Computed values

HSE06 predicts that SrPtSn (Pnma) (r2SCAN structure, axes b < a < c) has a ρλ along the a axis at constant λ of 32.0 ×10⁻¹⁶ Ω m², a ρ₀λ product along b (constant mean free path approximation) of 20.2 ×10⁻¹⁶ Ω m², a c-axis ρ₀λ figure of merit in the constant-mean-free-path approximation of 22.5 ×10⁻¹⁶ Ω m² and a resistivity-mean free path product ρλ in the constant-λ approximation (from the orientationally averaged conductivity) of 24.0 ×10⁻¹⁶ Ω m².
RPBE ΔSCF on r2SCAN+rVV10 geometries predicts that an N atom (in C2H6N; bonded to 2 C, and to Ti of the surface) of reacted Ta(NMe2)5 (split into C8H24N4Ta (on Si and Ti) and C2H6N (on Ti)) on clean C54-TiSi2(001) (coverage 0.64 per nm²) (remark: its lab check passed, but had no case like this; the thin slab distorts; the surface is metastable, as it has a lower form; other products may be lower) has a N 1s binding energy (referenced to the Fermi level, calibrated to one measured line) of 397.65 eV.
r2SCAN-D4//ωB97X-D3(BJ) predicts that the reaction W(CO)(N2)(g) → W(CO)(g) + N2(g) (remark: not checked against measurements; a ground state's spin is unsure) has a bond cleavage energy at 0 K of 1.16 eV.
HSE06 on r2SCAN geometries gives a Zn atom (bonded to 4 O; 3.74 Å from the defect) at an O vacancy holding one H (charge +1; as H on metal; the missing O was bonded to 1 In, 1 Ga and 1 Zn; nearest metals Ga at 1.8 Å, Zn at 2.0 Å, In at 2.5 Å, Zn at 3.3 Å and In at 3.8 Å) in amorphous In-Ga-Zn-O (In:Ga:Zn = 5:1:6) (remark: such values missed their lab check; a learned potential made the glass) an electric quadrupole interaction constant C_Q(⁶⁷Zn) of 38.8 MHz.
r²SCAN gives the polar o-phase of Hf0.5Zr0.5O2 (Pca2₁) ((111) film at +1% biaxial strain, one quasi-random Hf16Zr16O64 cell, single domain, axis 1 the long one and 3 along the polarization as counted from fluorite) (remark: not checked against measurements) an elastic constant C11 of 334 GPa, an elastic constant C22 of 394 GPa, an elastic constant C33 of 389 GPa, an elastic constant C23 of 123 GPa, an elastic constant C13 of 91 GPa and an elastic constant C12 of 123 GPa.
r2SCAN+rVV10 predicts that NO-adsorbed α-cristobalite SiO2 (101) surface, 4.9 single silanol groups/nm² (coverage 0.61 per nm², intact) (remark: this method missed its lab check) has an electronic adsorption energy ΔE_ads, exothermic negative of -0.21 eV.
RPBE gives the •Ga≡N3 defect near the HfO2/GaN(0001) interface (0.7 Å into the GaN from interface 1, the Ga face, (0001), of GaN against HfO2, total charge 0, reaction: Ga• + H2 → Ga-H + H) (remark: one path at one site in one model; the released atom ends up bonded, not free; a doubtful saddle; no saddle lies above both ends; not checked against measurements) a ΔE‡ (forward) of 0.98 eV.
RPBE on rescaled r2SCAN geometries predicts that an isolated 1.72 nm thick (110) slab of cubic AlPt (No. 198) (30 atomic layers, both faces Al-terminated and cut 0.65 Å above the next Al/Pt layer) has an electronic density of states at the Fermi energy, N(EF) of 0.316 states/(eV atom).
r2SCAN+rVV10 predicts that wurtzite GaN with 16.7% Gd on the cation sublattice ((0001) film at +1% biaxial strain, one quasi-random Ga40Gd8N48 cell) has a cell volume divided by the number of cation sites of 24.99 Å^3, a c/a ratio of 1.573, a mean u parameter of 0.3850 and a mean of the two in-plane normal stresses (positive in tension) of 3.2 GPa.
r2SCAN on r2SCAN+rVV10 geometries predicts that a substrate-free HfO2 film with a thickness of 8 cation layers, cut parallel to the (101) plane of the polar Pca21 crystal (polar axis c, bare) (remark: not checked against measurements; includes the effect of the field from its faces' net charge; it may have no barrier to the lower form; only metastable) has a slab energy in excess of the bulk crystal divided by the total area of both surfaces of 2.098 J m-2 and a ΔE_tot w.r.t. the bulk P21/c phase of 657.5 meV per cation.
r²SCAN predicts that an H atom (neighbours In at 1.91 Å (which has 5 O), In at 2.14 Å (5 O), In at 2.41 Å (5 O); nearest O at 2.61 and 2.79 Å) at an O vacancy holding two H (charge 0; as two H on metals; the missing O was bonded to 3 In and 1 Zn; nearest metals In at 2.0 Å, In at 2.2 Å, In at 2.3 Å, Zn at 3.1 Å and Ga at 3.6 Å) in amorphous In-Ga-Zn-O (In:Ga:Zn = 2:1:1) (remark: such values missed their lab check, which had only other elements; a learned potential made the glass) has a nuclear quadrupole coupling constant C_Q of ²H of 0.026 MHz and a quadrupolar asymmetry parameter ηQ of 0.76.
r²SCAN predicts that an O atom (bonded to 4 In; 3.21 Å from the defect) at an O vacancy (charge 0; the missing O was bonded to 4 In; nearest metals In at 1.9 Å, In at 2.1 Å, In at 2.2 Å, In at 2.6 Å and In at 3.6 Å) in non-crystalline In-Ga oxide of metal composition In:Ga = 2:1 (remark: such values missed their lab check; a learned potential made the glass; it may ionize in a larger cell; the sign means little, as η is near 1) has a ¹⁷O quadrupole coupling C_Q (eQV_zz/h) of 1.78 MHz and a quadrupolar asymmetry parameter ηQ of 0.99.
harmonic transition-state theory on RPBE//rev-vdW-DF2 predicts that the N-transfer step from adsorbed CH3C(O)N to the Ni(111) surface, CH3C(O)N* → CH3CO* + N* has a log10 of the rate constant of the forward reaction in s⁻¹ at 200 °C of 0.7, a log10 of the rate constant of the forward reaction in s⁻¹ at 300 °C of 2.7, a log10 of the rate constant of the forward reaction in s⁻¹ at 400 °C of 4.2 and a log10 of the reverse rate constant in s⁻¹ at 300 °C, per site at unit coverages of 7.2.
rev-vdW-DF2 gives substitutional Ti at a site 4.6 Å below the Nb(110) surface a height h of Ti above the top atoms of the bare surface of -4.57 Å, an off-site displacement of Ti of 0.01 Å, a Ti–Nb NN distance of 2.85 Å, a Bader charge on Ti of 0.81 e and a largest host-lattice atomic displacement u_max of 0.05 Å.
r²SCAN predicts that one added water molecule (whole or as two hydroxyls) in amorphous In-Zn oxide (In:Zn = 1:2) (at a site beside a void where it rests at charge 0 as two hydroxyls, with O bonded to Zn at 2.07 Å, Zn at 2.09 Å, In at 2.19 Å, and O bonded to Zn at 2.17 Å, In at 2.20 Å, Zn at 2.21 Å, Fermi level at the conduction band minimum, against water vapour) (remark: a learned potential made the glass; not checked against measurements, and a related check on crystals missed; without dispersion; one site in one model) has a formation energy at charge 0 of -1.07 eV.
r²SCAN predicts that Cl substituting for Ni at the coincidence interface of Si-terminated NiSi2(111) with Ti-terminated TiN(111) (one solute atom per 0.88 nm², matched at 7:12 surface cells, rotated by 10.9°, TiN strained by -2.8% and -2.8%) (remark: not checked against measurements; an idealized interface, with no sites tried inside the TiN; the solute relaxes over 1 Å off that site) has a segregation energy at the most stable site, relative to a substitutional site in bulk NiSi2 (negative = favorable segregation) of -3.08 eV.
ωB97M-V//PBE0-D3(BJ) gives the gas-phase reaction AlH3(NMe3) + NH3 → AlH2(NH2)(NMe3) + H2 (remark: not checked against measurements; the barrier from the reactants' complex may be much higher) a one-step enthalpic barrier at 298 K, measured from the isolated reactants of 71.6 kJ/mol, an apparent Gibbs free energy barrier of the single step at 298 K and 1 bar, relative to infinitely separated reactants of 114 kJ/mol, an apparent Gibbs free energy barrier of the single step at 500 K and 1 bar, relative to infinitely separated reactants of 143 kJ/mol and an apparent Gibbs free energy barrier of the single step at 700 K and 1 bar, relative to infinitely separated reactants of 172 kJ/mol.
ωB97M(2) with measured sublimation enthalpies and rev-vdW-DF2's formation energy of the solid gives the reaction Co(iPr-amd)2(g) + AlI3(g) → CoAl(s) + 2 CH3CN(g) + 7/2 C2H4(g) + 2 HCN(g) + 3/2 I2(g) + 3 CH4(g) (iPr-amd: N,N'-diisopropylacetamidinate) (remark: the same calculation in ωB97M-V missed its lab check) a reaction enthalpy at 298 K of 7.42 eV.
PBEsol on HSE06 geometries gives an O substitutional on N next to an Al vacancy in wurtzite aluminum nitride (No. 186) (charge -1, spin 1/2, about C1 symmetry, nucleus: Al with 4 N at 1.87 to 1.90 Å, 1.87 Å from the atom with the most spin) a quadrupole coupling constant CQ(²⁷Al) of 3.56 MHz and a Voronoi atomic spin population ρ of 0.000 electrons.
rev-vdW-DF2//r2SCAN+rVV10 gives the reaction HF(g) → HF(surface, split or whole) on fluorinated α-Al2O3(0001), with 15.3 bridging F per nm², after adsorbing 4.4 HF per nm² (1.37 nm² cell) (remark: not checked against measurements; a rebuilt layer, which a real surface needn't reach) a mean differential reaction energy over the range from zero to this coverage of -0.59 eV and an avg. reaction energy, initial coverage 2.9 nm⁻², final coverage as stated of -0.66 eV.
LDA gives vacancy-compensated Mg-doped Pca2₁ Hf0.5Zr0.5O2, Mg on 3.12% of cation sites and vacancies on 1.56% of O sites ((111) film at -2% biaxial strain, one quasi-random Zr16Hf15MgO63 cell, single domain, axis 1 the long one and 3 along the polarization as counted from fluorite) (remark: not checked against measurements) an elastic constant C11 of 434 GPa, an elastic constant C22 of 410 GPa, an elastic constant C33 of 388 GPa, an elastic constant C23 of 144 GPa, an elastic constant C13 of 151 GPa and an elastic constant C12 of 188 GPa.
r2SCAN with semicore states predicts that an O atom (bonded to 3 In and 1 Zn at 2.07 to 2.28 Å) in non-crystalline In-Zn oxide of metal composition In:Zn = 5:1 (defect-free, quenched sample 2) (remark: such values missed their lab check; a learned potential made the glass) has a ¹⁷O quadrupole coupling C_Q (eQV_zz/h) of 3.41 MHz.
r2SCAN+rVV10 predicts that cation-anion co-doped m-ZrO2 (P21/c), La on 3.12% of cation sites, F on 1.56% of anion sites (stress-free, one quasi-random Zr31LaO63F cell) has a monoclinic β angle of 99.0 ° and a cell volume divided by the number of cation sites of 35.44 Å^3.
r2SCAN on r2SCAN+rVV10 geometries gives a surface F atom (bonded to Sn; level with the surface's top heavy atom; one of 6 alike) of surface-fluorinated rutile SnO2(110) (4.7 F_t and 4.7 F_br per nm²) a ground-state partial charge on F from Bader analysis of -0.69 e and a q_Bader(F) with the core hole (hole charge included) of 0.04 e.
transition-state theory with Eckart tunneling on ωB97M-V//ωB97X-D3(BJ) predicts that the gas-phase reaction between MoOCl3 and CH3OH yielding the addition product Mo(CH3O)(OH)Cl3 (remark: not checked against measurements; may be far slower at low pressure) has a log10 of the reaction efficiency k/k_coll at 100 °C in the high-pressure limit of -14.6, a log10 of the reaction efficiency k/k_coll at 200 °C in the high-pressure limit of -13.0, a log10 of the reaction efficiency k/k_coll at 300 °C in the high-pressure limit of -11.8 and a log10 of the reaction efficiency k/k_coll at 400 °C in the high-pressure limit of -10.9.
B2GP-PLYP-D3(BJ)//ωB97X-D3(BJ) gives the gas-phase dissociative electron attachment e⁻ + C6H5F → C6H4F (SMILES Fc1[c]cccc1) + H⁻ (parent molecule: fluorobenzene) (remark: not checked against measurements) a thermochemical threshold at 0 K of 4.39 eV.
rev-vdW-DF2 gives CH3C(CH2)CH2* on W(110) (remark: this method missed its lab check) a formation energy relative to CH4(g) and H2(g) of 1.42 eV.
transition-state theory on optB88-vdW//r2SCAN+rVV10 (no better than guessing on published processes) predicts that the initial uptake of (cyclopentadienyl)tris(dimethylamido)hafnium after the inhibitor N,N-dimethylaniline (100 Pa; a full layer wherever it stays) on clean Ru(0001) compared with amorphous HfO2 with an OH density of 6.7 nm⁻² (precursor at 10 Pa) (remark: r2SCAN+rVV10 missed its lab check on sticking probabilities; first steps on ideal surfaces, not a film's selectivity; one patch of a glass that a learned potential made; this approach missed its lab check on selectivity; uptake on Ru(0001) may be too high) has a log10 of the uptake rate ratio of Ru(0001) to HfO2 at 150 °C of -16.1, a log10 of the uptake rate ratio of Ru(0001) to HfO2 at 250 °C of -15.1 and a log10 of the uptake rate ratio of Ru(0001) to HfO2 at 350 °C of -14.4.
PBEsol + Landauer transport gives Mg at the Σ17 (410)[001] symmetric tilt grain boundary in fcc Cu (substituting for Cu, 3.79 solute atoms per nm²) (remark: the same calculation in r2SCAN missed its lab check on pure metals' clean boundaries; may not be converged) a ΔγGB (specific resistance change from the clean GB) of 0.008 fΩ m², an area-specific resistance of 0.136 fΩ m², a R̄ of 13.4 % and a Landauer conductance per unit area of 0.9861 ×10¹⁵ S/m².
r2SCAN on r2SCAN+rVV10 geometries predicts that a C atom (in C2H5O; bonded to 2 H, O and C) of reacted SiMe3(OEt) (split into C3H9Si (on O) and C2H5O (on Mo)) on Mo(110)-(2×1)-O (θ = 1/2, 3-fold hollow sites) (coverage 0.89 per nm²) (remark: other products may be lower) has a ground-state partial charge on C from Bader analysis of 0.40 e, a q_Bader(C) with the core hole (hole charge included) of -0.66 e and an adsorbate's uptake of Bader electrons in response to core ionisation (overstates the charge transfer) of 0.43.
PBE0-D3(BJ)/SMD//B3LYP-D4 predicts that the aqueous cleavage of the Si-N bond of SiCl(OH)2-NHSiH3 (a cluster model of nitride with leftover Cl) by H3PO4 (3 further explicit waters, etchant at 1 mol/L, associative path) (remark: this method missed its lab check; the change with temperature is unreliable; ωB97M-V's Si-N barriers are far below those from measured etch rates) has a log10(k_Eyring/s⁻¹) per bond at 80 °C with 1 mol/L etchant of 5.0 and a log10(k_Eyring/s⁻¹) per bond at 160 °C with 1 mol/L etchant of 4.4.
r²SCAN predicts that an O vacancy (charge +1) in amorphous In-Ga-Zn-O (In:Ga:Zn = 1:4:1) (remark: not checked against measurements; a learned potential made the glass; such forms are almost never the stable ones; some sites may ionize in a larger cell) has a standard deviation σ of the entire electron paramagnetic resonance spectrum due to indium, gallium and hydrogen hyperfine splittings, mean of 29 sites of 164.8 mT, a square root of the second central moment of the full In, Ga and H EPR hyperfine pattern, minimum over 29 sites of 34.6 mT, a SD of the complete ESR hyperfine pattern from In, Ga and H (maximum of 29 sites) of 851.9 mT and a 1σ variation in the total rms hyperfine broadening of the ESR spectrum by In, Ga and H nuclei over 29 sites of 192.2 mT.